DFT results

Co3Mn5 [Cmmm, No. 65], (110) surface plane
functional: r2SCAN
specific surface energy: 2.48 J/m²

crystalline pyrazine (C4H4N2), (103) surface plane
functional: r2SCAN+rVV10
specific surface energy: 0.19 J/m²

YTlS2 [R-3m, No. 166], (0001) surface plane
functional: r2SCAN+rVV10
remark: may be polar
specific surface energy: 0.94 J/m²

Ho3CuGeS7 [P63], (10-11) surface
functional: r2SCAN
specific surface energy: 0.76 J/m²

Mn3Zn2O8 [P6_3mc, No. 186], (10-10) surface plane
functional: r2SCAN+U
specific surface energy: 1.46 J/m²

Cd5Te4Se [P3m1, No. 156], (11-20) surface plane
functional: r2SCAN+rVV10
specific surface energy: 0.33 J/m²

TeSeO4 [Ima2, No. 46], (11-1) surface plane
functional: r2SCAN
specific surface energy: 0.37 J/m²

CaSeO4 (calcium selenate) [I4_1/a, No. 88], (121) surface plane
functional: r2SCAN+rVV10
specific surface energy: 0.81 J/m²

A15 IrMo3, (310) surface plane
functional: r2SCAN
specific surface energy: 3.03 J/m²

Ba3Ta5O15 [P4/mbm], (210) surface
functional: r2SCAN
specific surface energy: 1.24 J/m²

SnZnAsP [I2_12_12_1, No. 24], (010) surface plane
functional: r2SCAN+rVV10
specific surface energy: 0.92 J/m²

K3NaP2O6F2 [P-3m1], (11-20) surface
functional: r2SCAN
specific surface energy: 0.43 J/m²